Task: estimate the PBEsol result for Ca3Sc2O6 (space group I4/mmm) (remark: without LO-TO splitting).
Answer: top zone-centre optical mode 711 cm^-1